r2SCAN+U gives In2 O6 V1 Zn1 in P1, #1 a stiffness coefficient c24 of -23.4 GPa, a stiffness coefficient c25 of 17.8 GPa, a stiffness coefficient c26 of -0.3 GPa, a stiffness coefficient c34 of -10.1 GPa, a stiffness coefficient c35 of 23.3 GPa and a stiffness coefficient c36 of -2.0 GPa.
r2SCAN meta-GGA gives Gd2 O7 Si2 in C2/m, #12 a stiffness coefficient c46 of 31.0 GPa.
r2SCAN meta-GGA gives Na2HfSi2O7 in P-1 a stiffness coefficient c44 of 46.6 GPa, a stiffness coefficient c55 of 45.4 GPa, a stiffness coefficient c66 of 61.2 GPa, a stiffness coefficient c14 of -27.5 GPa, a stiffness coefficient c15 of 13.2 GPa and a stiffness coefficient c16 of 11.0 GPa.
r2SCAN+U gives Mn1 O4 Zr1 in P2/c, #13 a stiffness coefficient c11 of 385 GPa, a stiffness coefficient c12 of 133 GPa, a stiffness coefficient c13 of 162 GPa, a stiffness coefficient c22 of 273 GPa, a stiffness coefficient c23 of 108 GPa and a stiffness coefficient c33 of 430 GPa.